Calculated properties

According to DD-r2SCAN, a F-for-O substitution in bromellite (BeO) (total magnetic moment 1 μB for q = -2 and 0 μB for q = -3, metastable configuration at q = -3) (remark: one charge is never the lowest (negative U)) has a transition level above valence band (-2/-3) of 10.22 eV and a transition level below conduction band (-2/-3) of 1.50 eV.

According to HSE06 on r2SCAN geometries, interstitial Rh in OH-containing a-SiO2 at one OH group per six Si (lowest-energy site per supercell, averaged over supercells) (remark: not checked against measurements; the glass is a bond-switching model) has a transition level above valence band (+2/+1) of 1.86 eV, a transition level above valence band (+1/0) of 4.36 eV and a transition level above valence band (0/-1) of 5.45 eV.

At the r2SCAN with HSE06 band edges level, a Ti-for-Zn substitution in Zn4SeS3 (P-43m) (ordered phase of the alloy) (remark: less sure for a partly filled d or f shell; the host's gap may be too narrow; this method missed its lab check) shows a transition level above valence band (+2/+1) of 0.88 eV, a transition level below conduction band (+2/+1) of 2.15 eV, a transition level above valence band (+1/0) of 1.80 eV and a transition level below conduction band (+1/0) of 1.23 eV.

According to dielectric-dependent range-separated hybrid r2SCAN, substitutional Mn on the Mo site with an adjacent H adatom in freestanding single-layer 2H-MoTe2 (remark: the defect holds the carrier little better than the perfect sheet does; the same atoms are lower as another defect; such values missed their lab check) has a transition level above valence band (-1/-2) of 2.09 eV, a transition level below conduction band (-1/-2) of -0.19 eV and a transition level relative to the vacuum level (-1/-2) of -3.31 eV.

At the G0W0 from r2SCAN + r2SCAN relaxation energies level, Bi on Al's site in Al7BN8 (Cm) (an ordered alloy, on the 4b site with 4 N neighbours at a mean 1.88 Å) (remark: spin-orbit coupling matters here, and is left out; the carriers may be the host's own; a charge may not be stable; the host's gap may be too narrow; not converged with the cell's size; not checked against measurements) shows a transition level above valence band (-1/-2) of 4.96 eV.

According to r2SCAN, a Ti-for-Ga substitution in zinc-blende GaSb (F-43m) (most favourable atomic arrangement for each defect charge) (remark: not checked against measurements) has a transition level above valence band (0/-1) of 0.40 eV, a pressure coefficient of the transition level's height above the valence band (0/-1) of 2 meV/GPa and a pressure coefficient of the transition level's depth below the conduction band (0/-1) of 139 meV/GPa.

At the HSE06 level, a Na-for-In substitution in InAlP2 (P-4m2) (remark: a charge may not be stable) shows a transition level above valence band (0/-1) of 0.49 eV and a transition level below conduction band (0/-1) of 1.77 eV.

At the DD-RSH-CAM level, an As-for-Se substitution in α-Bi2Se3 (Wyckoff position 6c, coordinated by 3 Bi at an average distance of 2.85 Å) (remark: spin-orbit coupling matters here, and is left out; a charge may not be stable; an unsure finite-size correction; this method missed its lab check) shows a transition level above valence band (+5/-1) of 0.17 eV and a transition level below conduction band (+5/-1) of 0.58 eV.

According to HSE06, an Y-for-Zr substitution next to the H interstitial in HfZrO4 (Pc) (total magnetic moment 1 μB for q = -1 and 0 μB for q = -2, metastable configuration at q = -2) (remark: one charge is never the lowest (negative U)) has a transition level above valence band (-1/-2) of 2.92 eV and a transition level below conduction band (-1/-2) of 2.70 eV.

According to r2SCAN with HSE06 band edges, Pd on Ti's site in tetragonal BaTiO3 (P4mm) (remark: the perfect host is probably unstable at 0 K; less sure for a partly filled d or f shell; a charge may not be stable; a lower state may be missing; the host's gap is unsure) has a transition level above valence band (-2/-3) of 3.10 eV and a transition level below conduction band (-2/-3) of 0.21 eV.

According to HSE06, the Si interstitial in MgZnO2 (Pmc2_1) (ordered phase of the alloy) (remark: a lower state may be missing; may be too deep; a charge may not be stable; the host's gap may be too narrow; a less sure level; this method missed its lab check) has a transition level above valence band (+4/+3) of 2.76 eV, a transition level below conduction band (+4/+3) of 1.11 eV, a transition level above valence band (+3/+2) of 2.80 eV and a transition level below conduction band (+3/+2) of 1.06 eV.

According to HSE06, an In-for-Hf substitution next to a N-for-O substitution in baddeleyite-type HfO2 (most favourable atomic arrangement for each defect charge) (remark: not checked against measurements) has a transition level above valence band (+4/+3) of 0.73 eV, a pressure coefficient of the transition level's height above the valence band (+4/+3) of -28 meV/GPa and a pressure coefficient of the transition level's depth below the conduction band (+4/+3) of 28 meV/GPa.